compound; case; method; remark; distance from the As atom to its nearest neighbour, Ce (charge -1) [Å]; displacement of the As atom from the lattice site (charge -1) [Å]
fluorite CeO2; As_O defect; r2SCAN; this charge state isn't settled; 2.60; 0.00